Computed values

hexagonal InAlO$_3$ in P6$_3$/mmc by PBE+D3(BJ) => calculated energy gap 2.4 eV